Relaxed structures from a DFT study of the reaction O-SnMe3* + H2O → O-SnMe2(OH)* + CH4 (co-reactant's ligand exchange; following O-H* + SnMe4 → O-SnMe3* + CH4; the grafted Sn is bonded to one O of the surface) on α-cristobalite SiO2(101) with 4.9 single silanols per nm²

They can include metastable forms, forms that only their symmetry keeps from distorting, and reference structures, such as a clean host or a free molecule. Many lattices were held, and may come from another functional. Learned potentials proposed many of the starting structures, and made any amorphous part.

A slab (3 C, 24 H, 64 O, 32 Si and 1 Sn atoms), relaxed in r2SCAN+rVV10 with the first 40 atoms held:
124
Lattice="12.8567 0 0 -2.0524 12.6918 0 0 0 27.5" pbc="T T F"
H 7.08 2.814 6
H 3.353 5.987 6
H -0.375 9.16 6
H 8.755 12.333 6
H 1.73 0.184 6.474
H 10.859 3.357 6.474
H 7.132 6.53 6.474
H 3.405 9.703 6.474
O 5.86 1.102 7.332
O 2.133 4.275 7.332
O 11.262 7.448 7.332
O 7.535 10.621 7.332
Si 6.589 2.542 7.355
Si 2.862 5.715 7.355
Si -0.866 8.888 7.355
Si 8.264 12.061 7.355
Si 2.254 0.295 7.843
O 9.267 0.518 7.773
Si 11.383 3.467 7.843
O 5.539 3.691 7.773
Si 7.656 6.64 7.843
O 1.812 6.864 7.773
Si 3.929 9.813 7.843
O 10.941 10.037 7.773
O 0 2.816 7.898
O 9.129 5.989 7.898
O 5.402 9.162 7.898
O 1.675 12.335 7.898
Si 5.232 0.017 8.345
O 2.383 1.84 8.29
Si 1.505 3.19 8.345
O 11.512 5.013 8.29
Si 10.634 6.363 8.345
O 7.785 8.186 8.29
Si 6.907 9.536 8.345
O 4.058 11.358 8.29
O 7.806 2.577 8.414
O 4.078 5.75 8.414
O 0.351 8.923 8.414
O 9.481 12.096 8.414
Si 10.775 11.238 8.848
Si 9.108 1.72 8.853
O 10.409 2.677 8.864
Si 5.378 4.892 8.856
O 6.681 5.847 8.866
Si 1.65 8.069 8.858
O 2.958 9.017 8.866
O -0.773 12.187 8.868
O 5.276 0.625 9.837
O 1.535 3.825 9.827
O 10.669 7.004 9.823
O 6.924 10.168 9.828
O 10.513 10.663 10.333
O 8.935 1.153 10.355
O 5.179 4.328 10.36
O 1.445 7.532 10.372
O 0.106 2.121 11.229
O 9.191 5.328 11.204
O 5.474 8.498 11.247
Si 4.613 0.364 11.283
Si 0.873 3.548 11.267
Si 9.984 6.74 11.253
Si 6.258 9.919 11.272
O 1.763 11.648 11.261
O 3.593 1.586 11.577
O -0.161 4.742 11.609
O 8.963 7.942 11.59
O 5.245 11.126 11.615
Si 9.401 1.37 11.893
Si 5.644 4.521 11.902
Si 1.901 7.718 11.917
Si 11.037 10.832 11.852
O -0.353 10.185 11.983
O 7.126 3.929 12.137
O 3.379 7.112 12.141
O 10.873 0.761 12.157
O 9.514 2.938 12.275
O 5.738 6.084 12.307
O -1.68 12.389 12.27
O 5.759 0.386 12.423
Si 12.431 1.096 12.377
O 2.032 3.563 12.397
Si 8.673 4.31 12.363
O 11.137 6.737 12.389
Si 4.925 7.476 12.387
O 1.987 9.26 12.393
O 7.423 9.925 12.395
Si 1.147 10.655 12.396
Si 3.354 2.687 12.738
Si -0.4 5.871 12.746
Si 8.736 9.054 12.747
O 8.342 0.598 12.829
O 4.608 3.706 12.844
O 0.865 6.876 12.841
O 10.01 10.052 12.835
Si 5.055 12.246 12.78
O -0.162 1.784 13.836
O 8.898 5.036 13.811
O 5.117 8.184 13.847
O 1.212 11.408 13.811
H 3.268 0.97 14.148
H 0.765 1.785 14.122
O 3.018 1.908 14.133
H 9.8 4.98 14.16
O -0.745 5.154 14.17
H 8.688 7.391 14.242
H 6.024 8.213 14.185
O 8.417 8.315 14.163
H 4.775 10.588 14.238
O 4.934 11.539 14.231
H -0.409 4.258 14.301
H -0.169 8.333 14.702
H -1.488 9.502 14.956
C -0.572 9.087 15.379
H 3.16 9.172 15.549
Sn 0.886 10.627 15.663
H 1.307 0.028 16.16
H -0.8 8.616 16.338
C 2.808 9.918 16.266
H 3.511 10.75 16.302
H 2.962 0.474 16.637
C 0.16 12.374 16.661
H 2.744 9.454 17.252
H -0.081 12.147 17.701

A slab (3 C, 26 H, 65 O, 32 Si and 1 Sn atoms), relaxed in r2SCAN+rVV10 with the first 40 atoms held:
127
Lattice="12.8567 0 0 -2.0524 12.6918 0 0 0 27.5" pbc="T T F"
H 7.08 2.814 6
H 3.353 5.987 6
H -0.375 9.16 6
H 8.755 12.333 6
H 1.73 0.184 6.474
H 10.859 3.357 6.474
H 7.132 6.53 6.474
H 3.405 9.703 6.474
O 5.86 1.102 7.332
O 2.133 4.275 7.332
O 11.262 7.448 7.332
O 7.535 10.621 7.332
Si 6.589 2.542 7.355
Si 2.862 5.715 7.355
Si -0.866 8.888 7.355
Si 8.264 12.061 7.355
Si 2.254 0.295 7.843
O 9.267 0.518 7.773
Si 11.383 3.467 7.843
O 5.539 3.691 7.773
Si 7.656 6.64 7.843
O 1.812 6.864 7.773
Si 3.929 9.813 7.843
O 10.941 10.037 7.773
O 0 2.816 7.898
O 9.129 5.989 7.898
O 5.402 9.162 7.898
O 1.675 12.335 7.898
Si 5.232 0.017 8.345
O 2.383 1.84 8.29
Si 1.505 3.19 8.345
O 11.512 5.013 8.29
Si 10.634 6.363 8.345
O 7.785 8.186 8.29
Si 6.907 9.536 8.345
O 4.058 11.358 8.29
O 7.806 2.577 8.414
O 4.078 5.75 8.414
O 0.351 8.923 8.414
O 9.481 12.096 8.414
Si 10.775 11.238 8.847
Si 9.111 1.721 8.854
O 10.409 2.68 8.865
Si 5.379 4.893 8.856
O 6.681 5.849 8.864
Si 1.649 8.064 8.852
O 2.953 9.02 8.867
O -0.772 12.186 8.869
O 1.54 3.846 9.813
O 10.682 7.015 9.817
O 6.931 10.177 9.827
O 5.211 0.609 9.851
O 1.449 7.474 10.343
O 10.514 10.661 10.332
O 8.957 1.154 10.36
O 5.201 4.33 10.36
O 0.193 2.102 11.232
O 9.228 5.322 11.193
O 5.48 8.516 11.241
Si 4.619 0.412 11.343
Si 0.901 3.559 11.26
Si 10.012 6.738 11.25
Si 6.284 9.922 11.278
O 1.783 11.691 11.442
O -0.18 4.714 11.598
O 8.986 7.932 11.596
O 3.626 1.635 11.697
O 5.281 11.13 11.651
Si 11.066 10.815 11.842
Si 9.469 1.373 11.885
Si 5.694 4.544 11.891
Si 1.937 7.654 11.876
O -0.331 10.142 11.942
O 10.944 0.772 12.132
O 7.168 3.926 12.123
O 3.419 7.051 12.086
O 9.563 2.939 12.269
O 5.824 6.113 12.268
O 2.036 9.205 12.301
O -1.627 12.363 12.272
O 5.849 0.463 12.397
Si 12.506 1.085 12.379
O 2.064 3.648 12.372
Si 8.713 4.307 12.354
O 11.169 6.736 12.382
Si 4.949 7.467 12.363
O 7.452 9.914 12.398
Si 1.16 10.565 12.433
Si -0.379 5.85 12.736
O 8.433 0.588 12.842
Si 3.372 2.795 12.812
O 0.907 6.829 12.819
Si 8.767 9.044 12.753
O 10.043 10.039 12.837
Si 5.109 12.288 12.771
O 4.656 3.783 12.863
O -0.092 1.764 13.839
O 8.939 5.033 13.802
O 5.099 8.161 13.835
O 1.166 11.087 13.949
H 0.834 1.779 14.14
H 9.844 4.978 14.146
H -0.957 8.607 14.095
O -0.728 5.142 14.164
H 8.707 7.374 14.234
H 5.996 8.177 14.195
O 8.457 8.305 14.171
O 2.977 2.189 14.252
H -0.363 4.261 14.314
H 4.757 10.689 14.297
O 4.905 11.641 14.252
H 3.62 1.578 14.705
H 2.103 12.327 14.696
H 5.459 0.246 15.219
C -0.753 8.588 15.166
O 4.5 0.324 15.308
H -0.246 7.657 15.421
H 11.153 8.65 15.698
Sn 0.462 10.269 15.692
H -1.441 12.17 15.741
H 2.842 9.047 15.973
C -0.635 11.94 16.441
H 2.086 0.106 16.527
C 2.31 9.743 16.627
H 2.91 10.64 16.778
H -1.068 11.716 17.417
H 2.134 9.257 17.588

A slab (3 C, 26 H, 65 O, 32 Si and 1 Sn atoms), relaxed in r2SCAN+rVV10 with the first 40 atoms held:
127
Lattice="12.8567 0 0 -2.0524 12.6918 0 0 0 27.5" pbc="T T F"
H 7.08 2.814 6
H 3.353 5.987 6
H -0.375 9.16 6
H 8.755 12.333 6
H 1.73 0.184 6.474
H 10.859 3.357 6.474
H 7.132 6.53 6.474
H 3.405 9.703 6.474
O 5.86 1.102 7.332
O 2.133 4.275 7.332
O 11.262 7.448 7.332
O 7.535 10.621 7.332
Si 6.589 2.542 7.355
Si 2.862 5.715 7.355
Si -0.866 8.888 7.355
Si 8.264 12.061 7.355
Si 2.254 0.295 7.843
O 9.267 0.518 7.773
Si 11.383 3.467 7.843
O 5.539 3.691 7.773
Si 7.656 6.64 7.843
O 1.812 6.864 7.773
Si 3.929 9.813 7.843
O 10.941 10.037 7.773
O 0 2.816 7.898
O 9.129 5.989 7.898
O 5.402 9.162 7.898
O 1.675 12.335 7.898
Si 5.232 0.017 8.345
O 2.383 1.84 8.29
Si 1.505 3.19 8.345
O 11.512 5.013 8.29
Si 10.634 6.363 8.345
O 7.785 8.186 8.29
Si 6.907 9.536 8.345
O 4.058 11.358 8.29
O 7.806 2.577 8.414
O 4.078 5.75 8.414
O 0.351 8.923 8.414
O 9.481 12.096 8.414
Si 10.772 11.236 8.847
Si 9.11 1.72 8.853
O 10.408 2.68 8.865
Si 5.379 4.893 8.854
O 6.681 5.849 8.865
Si 1.65 8.066 8.856
O 2.955 9.02 8.866
O -0.774 12.184 8.869
O 5.24 0.638 9.838
O 1.537 3.827 9.825
O 10.678 7.012 9.818
O 6.931 10.179 9.825
O 10.481 10.648 10.32
O 8.956 1.145 10.357
O 5.196 4.324 10.356
O 1.464 7.498 10.359
O 0.152 2.107 11.247
O 9.24 5.306 11.196
O 5.505 8.495 11.239
Si 4.606 0.39 11.304
Si 0.896 3.548 11.274
Si 10.01 6.73 11.252
Si 6.29 9.912 11.275
O 1.792 11.655 11.293
O -0.152 4.731 11.617
O 8.969 7.913 11.599
O 3.598 1.597 11.671
O 5.27 11.105 11.652
Si 11.062 10.792 11.821
Si 9.453 1.353 11.888
Si 5.688 4.522 11.889
Si 1.937 7.689 11.898
O -0.327 10.131 11.854
O 7.168 3.918 12.113
O 3.42 7.088 12.125
O 10.922 0.744 12.153
O -1.64 12.345 12.24
O 9.554 2.918 12.274
O 5.801 6.087 12.281
O 2.036 9.24 12.336
O 5.804 0.429 12.399
Si 12.489 1.059 12.379
O 2.056 3.594 12.397
Si 8.714 4.292 12.353
O 11.167 6.742 12.384
Si 4.964 7.463 12.373
O 7.463 9.925 12.392
Si 1.145 10.599 12.352
Si -0.373 5.874 12.746
Si 8.768 9.037 12.748
O 8.397 0.572 12.831
Si 3.376 2.742 12.805
O 4.66 3.732 12.849
O 0.903 6.863 12.837
O 10.062 10.006 12.832
Si 5.075 12.269 12.759
O 8.937 5.015 13.803
O 5.172 8.164 13.838
O 1.069 11.263 13.791
O -0.092 1.707 13.852
H 0.841 1.745 14.12
H 9.842 4.964 14.146
O 3.02 2.115 14.249
O -0.737 5.176 14.176
H 6.081 8.136 14.173
O 8.417 8.308 14.164
O 4.818 11.618 14.236
H 8.711 7.392 14.259
H 4.994 10.674 14.325
H -0.32 4.329 14.371
H 3.693 1.565 14.734
H 5.506 0.313 15.227
H 3.111 9.292 15.233
O 4.632 0.48 15.605
Sn 1.577 11.444 15.686
H -0.883 12.439 15.861
C 2.841 9.798 16.162
C -0.25 11.98 16.622
H 3.737 10.171 16.66
H 2.323 9.1 16.82
H -0.754 11.103 17.027
H 1.999 0.002 17.423
H 2.764 12.625 18.262
H 1.873 11.196 18.88
C 2.617 11.959 19.113
H 3.561 11.474 19.362
H 2.27 12.54 19.967

A slab (3 C, 26 H, 65 O, 32 Si and 1 Sn atoms), relaxed in r2SCAN+rVV10 with the first 40 atoms held:
127
Lattice="12.8567 0 0 -2.0524 12.6918 0 0 0 27.5" pbc="T T F"
H 7.08 2.814 6
H 3.353 5.987 6
H -0.375 9.16 6
H 8.755 12.333 6
H 1.73 0.184 6.474
H 10.859 3.357 6.474
H 7.132 6.53 6.474
H 3.405 9.703 6.474
O 5.86 1.102 7.332
O 2.133 4.275 7.332
O 11.262 7.448 7.332
O 7.535 10.621 7.332
Si 6.589 2.542 7.355
Si 2.862 5.715 7.355
Si -0.866 8.888 7.355
Si 8.264 12.061 7.355
Si 2.254 0.295 7.843
O 9.267 0.518 7.773
Si 11.383 3.467 7.843
O 5.539 3.691 7.773
Si 7.656 6.64 7.843
O 1.812 6.864 7.773
Si 3.929 9.813 7.843
O 10.941 10.037 7.773
O 0 2.816 7.898
O 9.129 5.989 7.898
O 5.402 9.162 7.898
O 1.675 12.335 7.898
Si 5.232 0.017 8.345
O 2.383 1.84 8.29
Si 1.505 3.19 8.345
O 11.512 5.013 8.29
Si 10.634 6.363 8.345
O 7.785 8.186 8.29
Si 6.907 9.536 8.345
O 4.058 11.358 8.29
O 7.806 2.577 8.414
O 4.078 5.75 8.414
O 0.351 8.923 8.414
O 9.481 12.096 8.414
Si 10.775 11.238 8.847
Si 9.11 1.721 8.853
O 10.409 2.679 8.864
Si 5.378 4.893 8.855
O 6.681 5.849 8.864
Si 1.649 8.064 8.852
O 2.953 9.02 8.867
O -0.772 12.186 8.869
O 1.542 3.844 9.814
O 10.683 7.015 9.817
O 6.932 10.176 9.827
O 5.212 0.61 9.85
O 1.449 7.475 10.344
O 10.512 10.663 10.333
O 8.955 1.155 10.361
O 5.197 4.33 10.359
O 0.195 2.098 11.228
O 9.231 5.32 11.19
O 5.477 8.514 11.237
Si 4.619 0.409 11.342
Si 0.903 3.556 11.26
Si 10.014 6.736 11.25
Si 6.284 9.919 11.277
O 1.782 11.688 11.435
O -0.178 4.711 11.599
O 8.987 7.929 11.597
O 5.281 11.128 11.648
O 3.627 1.632 11.698
Si 11.063 10.815 11.843
Si 9.466 1.373 11.886
Si 5.693 4.544 11.889
Si 1.935 7.655 11.877
O -0.333 10.143 11.94
O 10.942 0.773 12.13
O 7.168 3.926 12.115
O 3.418 7.053 12.087
O 9.561 2.939 12.275
O 5.822 6.113 12.267
O 2.033 9.207 12.303
O -1.63 12.363 12.277
O 5.847 0.456 12.398
Si 12.504 1.085 12.377
O 2.065 3.642 12.374
Si 8.711 4.308 12.351
O 11.171 6.732 12.381
Si 4.948 7.468 12.362
O 7.451 9.909 12.397
Si 1.158 10.568 12.431
Si -0.378 5.846 12.738
O 8.431 0.586 12.842
Si 3.374 2.791 12.812
O 0.906 6.828 12.819
Si 8.767 9.041 12.754
O 10.04 10.04 12.837
Si 5.11 12.283 12.771
O 4.657 3.781 12.862
O -0.096 1.771 13.835
O 8.931 5.04 13.797
O 5.1 8.165 13.832
O 1.166 11.097 13.944
H 0.827 1.782 14.14
H -0.867 8.569 14.072
H 9.831 4.981 14.151
O -0.726 5.137 14.165
H 8.7 7.368 14.23
H 5.996 8.176 14.198
O 8.458 8.303 14.173
O 2.984 2.186 14.255
H -0.374 4.248 14.306
H 4.757 10.684 14.298
O 4.912 11.635 14.252
H 3.63 1.58 14.706
H 2.116 12.329 14.697
H 5.477 0.238 15.214
C -0.811 8.644 15.157
O 4.52 0.322 15.309
H 11.038 8.809 15.542
H -0.405 7.715 15.56
Sn 0.443 10.294 15.688
H -1.425 12.237 15.769
H 2.81 9.043 15.958
C -0.606 11.991 16.447
H 2.136 0.141 16.515
C 2.282 9.734 16.62
H 2.889 10.625 16.783
H -1.017 11.779 17.436
H 2.102 9.237 17.574

A slab (3 C, 26 H, 65 O, 32 Si and 1 Sn atoms), relaxed in r2SCAN+rVV10 with the first 40 atoms held:
127
Lattice="12.8567 0 0 -2.0524 12.6918 0 0 0 27.5" pbc="T T F"
H 7.08 2.814 6
H 3.353 5.987 6
H -0.375 9.16 6
H 8.755 12.333 6
H 1.73 0.184 6.474
H 10.859 3.357 6.474
H 7.132 6.53 6.474
H 3.405 9.703 6.474
O 5.86 1.102 7.332
O 2.133 4.275 7.332
O 11.262 7.448 7.332
O 7.535 10.621 7.332
Si 6.589 2.542 7.355
Si 2.862 5.715 7.355
Si -0.866 8.888 7.355
Si 8.264 12.061 7.355
Si 2.254 0.295 7.843
O 9.267 0.518 7.773
Si 11.383 3.467 7.843
O 5.539 3.691 7.773
Si 7.656 6.64 7.843
O 1.812 6.864 7.773
Si 3.929 9.813 7.843
O 10.941 10.037 7.773
O 0 2.816 7.898
O 9.129 5.989 7.898
O 5.402 9.162 7.898
O 1.675 12.335 7.898
Si 5.232 0.017 8.345
O 2.383 1.84 8.29
Si 1.505 3.19 8.345
O 11.512 5.013 8.29
Si 10.634 6.363 8.345
O 7.785 8.186 8.29
Si 6.907 9.536 8.345
O 4.058 11.358 8.29
O 7.806 2.577 8.414
O 4.078 5.75 8.414
O 0.351 8.923 8.414
O 9.481 12.096 8.414
Si 10.775 11.238 8.847
Si 9.11 1.721 8.853
O 10.409 2.679 8.864
Si 5.379 4.893 8.855
O 6.681 5.849 8.864
Si 1.65 8.064 8.853
O 2.953 9.021 8.867
O -0.772 12.186 8.869
O 1.543 3.845 9.814
O 10.681 7.016 9.817
O 6.931 10.179 9.826
O 5.211 0.608 9.851
O 1.452 7.477 10.345
O 10.511 10.663 10.332
O 8.958 1.153 10.36
O 5.2 4.329 10.36
O 0.199 2.099 11.231
O 9.23 5.322 11.193
O 5.477 8.517 11.235
Si 4.622 0.412 11.345
Si 0.905 3.557 11.261
Si 10.013 6.738 11.251
Si 6.282 9.922 11.276
O 1.785 11.691 11.449
O -0.177 4.71 11.6
O 8.986 7.93 11.6
O 5.279 11.131 11.649
O 3.63 1.636 11.699
Si 11.065 10.814 11.842
Si 9.47 1.372 11.884
Si 5.696 4.546 11.89
Si 1.938 7.655 11.88
O -0.331 10.141 11.934
O 10.947 0.772 12.129
O 7.17 3.926 12.119
O 3.421 7.055 12.091
O 9.564 2.938 12.269
O 5.826 6.115 12.264
O 2.033 9.206 12.311
O -1.625 12.361 12.277
O 5.853 0.465 12.396
Si 12.509 1.084 12.379
O 2.067 3.646 12.374
Si 8.715 4.306 12.354
O 11.173 6.735 12.379
Si 4.953 7.47 12.362
O 7.451 9.915 12.395
Si 1.156 10.566 12.436
Si -0.377 5.847 12.736
O 8.437 0.585 12.842
Si 3.376 2.796 12.814
O 0.909 6.825 12.82
Si 8.765 9.046 12.753
O 10.041 10.04 12.836
Si 5.111 12.287 12.771
O 4.659 3.786 12.864
O -0.091 1.766 13.838
O 8.94 5.031 13.801
O 5.114 8.168 13.83
O 1.147 11.09 13.951
H 0.835 1.789 14.135
H 9.844 4.978 14.148
H -0.894 8.562 14.074
O -0.732 5.141 14.164
H 8.71 7.384 14.245
H 6.012 8.17 14.192
O 8.449 8.312 14.173
O 2.984 2.19 14.255
H -0.37 4.258 14.314
H 4.779 10.686 14.302
O 4.903 11.641 14.251
H 3.625 1.577 14.707
H 2.094 12.32 14.7
H 5.462 0.225 15.207
C -0.842 8.639 15.159
O 4.505 0.314 15.308
H 11.009 8.821 15.541
H -0.452 7.704 15.566
Sn 0.438 10.271 15.693
H -1.331 12.295 15.76
H 2.818 9.027 15.909
C -0.589 11.964 16.49
C 2.285 9.687 16.597
H 2.178 0.074 16.676
H 2.884 10.577 16.793
H -1.101 11.704 17.418
H 2.11 9.154 17.533

A slab (3 C, 26 H, 65 O, 32 Si and 1 Sn atoms), relaxed in r2SCAN+rVV10 with the first 40 atoms held:
127
Lattice="12.8567 0 0 -2.0524 12.6918 0 0 0 27.5" pbc="T T F"
H 7.08 2.814 6
H 3.353 5.987 6
H -0.375 9.16 6
H 8.755 12.333 6
H 1.73 0.184 6.474
H 10.859 3.357 6.474
H 7.132 6.53 6.474
H 3.405 9.703 6.474
O 5.86 1.102 7.332
O 2.133 4.275 7.332
O 11.262 7.448 7.332
O 7.535 10.621 7.332
Si 6.589 2.542 7.355
Si 2.862 5.715 7.355
Si -0.866 8.888 7.355
Si 8.264 12.061 7.355
Si 2.254 0.295 7.843
O 9.267 0.518 7.773
Si 11.383 3.467 7.843
O 5.539 3.691 7.773
Si 7.656 6.64 7.843
O 1.812 6.864 7.773
Si 3.929 9.813 7.843
O 10.941 10.037 7.773
O 0 2.816 7.898
O 9.129 5.989 7.898
O 5.402 9.162 7.898
O 1.675 12.335 7.898
Si 5.232 0.017 8.345
O 2.383 1.84 8.29
Si 1.505 3.19 8.345
O 11.512 5.013 8.29
Si 10.634 6.363 8.345
O 7.785 8.186 8.29
Si 6.907 9.536 8.345
O 4.058 11.358 8.29
O 7.806 2.577 8.414
O 4.078 5.75 8.414
O 0.351 8.923 8.414
O 9.481 12.096 8.414
Si 10.775 11.238 8.847
Si 9.111 1.721 8.854
O 10.409 2.679 8.865
Si 5.379 4.893 8.856
O 6.682 5.849 8.864
Si 1.649 8.064 8.852
O 2.953 9.02 8.867
O -0.772 12.186 8.869
O 5.212 0.61 9.85
O 1.541 3.845 9.814
O 10.681 7.015 9.817
O 6.931 10.177 9.827
O 1.448 7.474 10.343
O 10.513 10.661 10.331
O 8.958 1.154 10.36
O 5.202 4.331 10.361
O 0.193 2.1 11.23
O 9.231 5.32 11.194
O 5.483 8.513 11.241
Si 4.621 0.411 11.342
Si 0.902 3.557 11.26
Si 10.013 6.736 11.251
Si 6.285 9.92 11.279
O 1.786 11.688 11.437
O -0.179 4.713 11.599
O 8.985 7.928 11.598
O 3.626 1.633 11.697
O 5.28 11.126 11.653
Si 11.067 10.813 11.841
Si 9.469 1.372 11.886
Si 5.695 4.544 11.892
Si 1.937 7.653 11.875
O -0.329 10.141 11.938
O 10.945 0.771 12.132
O 7.169 3.926 12.124
O 3.42 7.049 12.081
O 9.564 2.937 12.273
O 5.824 6.112 12.272
O 2.037 9.204 12.302
O -1.626 12.361 12.275
O 5.85 0.461 12.396
Si 12.507 1.083 12.378
O 2.063 3.644 12.374
Si 8.714 4.305 12.356
O 11.171 6.736 12.382
Si 4.949 7.466 12.362
O 7.455 9.914 12.397
Si 1.161 10.565 12.429
Si -0.377 5.85 12.736
O 8.434 0.584 12.842
Si 3.373 2.792 12.812
O 0.908 6.828 12.819
Si 8.768 9.042 12.754
O 10.046 10.035 12.836
Si 5.11 12.286 12.772
O 4.656 3.781 12.862
O -0.091 1.764 13.838
O 8.94 5.032 13.804
O 5.092 8.163 13.834
O 1.166 11.091 13.943
H 0.834 1.778 14.139
H 9.845 4.977 14.147
H -1 8.625 14.119
O -0.726 5.141 14.164
H 8.706 7.373 14.234
H 5.986 8.174 14.202
O 8.459 8.306 14.173
O 2.981 2.185 14.253
H -0.361 4.26 14.312
H 4.746 10.692 14.301
O 4.906 11.642 14.254
H 3.627 1.576 14.704
H 2.106 12.325 14.691
H 5.467 0.235 15.209
C -0.758 8.598 15.181
O 4.509 0.319 15.303
H -0.232 7.671 15.41
H 11.166 8.642 15.748
Sn 0.452 10.29 15.69
H -1.432 12.206 15.698
H 2.857 9.122 15.948
C -0.646 11.968 16.417
H 2.08 0.128 16.52
C 2.3 9.771 16.629
H 2.875 10.675 16.83
H -1.105 11.746 17.382
H 2.127 9.232 17.562

A slab (3 C, 26 H, 65 O, 32 Si and 1 Sn atoms), relaxed in r2SCAN+rVV10 with the first 40 atoms held:
127
Lattice="12.8567 0 0 -2.0524 12.6918 0 0 0 27.5" pbc="T T F"
H 7.08 2.814 6
H 3.353 5.987 6
H -0.375 9.16 6
H 8.755 12.333 6
H 1.73 0.184 6.474
H 10.859 3.357 6.474
H 7.132 6.53 6.474
H 3.405 9.703 6.474
O 5.86 1.102 7.332
O 2.133 4.275 7.332
O 11.262 7.448 7.332
O 7.535 10.621 7.332
Si 6.589 2.542 7.355
Si 2.862 5.715 7.355
Si -0.866 8.888 7.355
Si 8.264 12.061 7.355
Si 2.254 0.294 7.843
O 9.266 0.518 7.774
Si 11.383 3.467 7.843
O 5.539 3.691 7.774
Si 7.656 6.64 7.843
O 1.812 6.864 7.774
Si 3.929 9.813 7.843
O 10.942 10.037 7.774
O 0 2.816 7.898
O 9.129 5.989 7.898
O 5.402 9.162 7.898
O 1.675 12.335 7.898
Si 5.232 0.017 8.345
O 2.383 1.84 8.29
Si 1.505 3.19 8.345
O 11.512 5.013 8.29
Si 10.634 6.363 8.345
O 7.785 8.186 8.29
Si 6.907 9.536 8.345
O 4.058 11.358 8.29
O 7.806 2.577 8.414
O 4.078 5.75 8.414
O 0.351 8.923 8.414
O 9.48 12.096 8.414
Si 10.775 11.238 8.848
Si 9.11 1.72 8.854
O 10.409 2.679 8.865
Si 5.379 4.893 8.856
O 6.681 5.849 8.865
Si 1.65 8.064 8.852
O 2.953 9.02 8.867
O -0.772 12.186 8.869
O 5.212 0.611 9.85
O 1.54 3.846 9.814
O 10.68 7.015 9.817
O 6.931 10.178 9.827
O 1.45 7.475 10.343
O 10.516 10.663 10.333
O 8.957 1.152 10.359
O 5.202 4.33 10.361
O 0.184 2.106 11.231
O 9.224 5.328 11.197
O 5.48 8.518 11.242
Si 4.617 0.413 11.341
Si 0.898 3.562 11.259
Si 10.01 6.742 11.251
Si 6.283 9.925 11.278
O 1.78 11.692 11.432
O -0.18 4.72 11.595
O 8.986 7.938 11.597
O 5.278 11.133 11.649
O 3.624 1.637 11.695
Si 11.065 10.819 11.844
Si 9.465 1.374 11.884
Si 5.693 4.546 11.892
Si 1.937 7.657 11.876
O -0.332 10.146 11.95
O 10.94 0.771 12.134
O 7.166 3.928 12.128
O 3.419 7.054 12.088
O 9.563 2.941 12.264
O 5.823 6.115 12.267
O 2.037 9.209 12.299
O -1.628 12.368 12.274
O 5.843 0.46 12.399
Si 12.501 1.088 12.378
O 2.059 3.646 12.374
Si 8.712 4.308 12.356
O 11.168 6.74 12.382
Si 4.95 7.469 12.364
O 7.451 9.92 12.398
Si 1.162 10.57 12.43
Si -0.38 5.855 12.734
O 8.427 0.593 12.841
Si 3.369 2.795 12.811
O 0.907 6.832 12.819
Si 8.765 9.05 12.754
O 10.042 10.045 12.839
Si 5.107 12.289 12.771
O 4.652 3.786 12.862
O -0.098 1.769 13.838
O 8.943 5.027 13.806
O 5.102 8.164 13.836
O 1.181 11.097 13.943
H 0.827 1.781 14.14
H 9.85 4.973 14.145
H -1.002 8.638 14.13
O -0.73 5.144 14.161
H 8.715 7.386 14.243
H 6 8.181 14.195
O 8.452 8.313 14.172
O 2.977 2.188 14.252
H -0.358 4.266 14.313
H 4.752 10.692 14.3
O 4.908 11.643 14.253
H 3.625 1.583 14.705
H 2.119 12.335 14.692
H 5.47 0.255 15.227
C -0.717 8.589 15.181
O 4.51 0.332 15.309
H -0.149 7.677 15.361
Sn 0.457 10.305 15.692
H -1.461 12.193 15.658
H 11.231 8.582 15.786
H 2.886 9.202 15.989
C -0.675 11.977 16.384
H 2.037 0.148 16.48
C 2.296 9.824 16.666
H 2.841 10.74 16.894
H -1.136 11.762 17.35
H 2.117 9.265 17.586
